First-principles data

Within DD-RSH-CAM, a Li dopant on an Al site (LiAl) in monoclinic ordered In0.125Al0.875N (Cm) (an ordered alloy, on the 2a site with 4 N neighbours at a mean 1.91 Å) (remark: a lower state may be missing) is found to have a luminescence band width at 300 K for capture of an electron by the defect with charge -1 of 0.63 eV.

Within DD-RSH-CAM, a W dopant on a Mg site (WMg) in cubic ordered Mg0.25Zn0.75Se (P-43m) (an ordered alloy) is found to have a luminescence band width at 300 K for capture of an electron by the defect with charge +2 of 0.36 eV.

Within DFT-HSE06, a Mn dopant on a Ga site (MnGa) in cubic ordered Ga0.75Al0.25P (P-43m) (an ordered alloy) (remark: this method missed its lab check on levels) is found to have a luminescence band width at 300 K for capture of an electron by the defect with charge 0 of 0.27 eV.